Calculated properties

An ordered monolayer of the alkyne C14H26 (R-C≡CH → RCC* + ½ H2, R = dodecyl) on clean nickel (111) surface (3.85 molecules per nm², 1 per cell) was studied in optB88-vdW on rev-vdW-DF2 geometries (remark: not checked against measurements; uncertain by about 0.2 μB), where its change in the ferromagnetic slab's spin moment on coating equals -1.3 μB per molecule.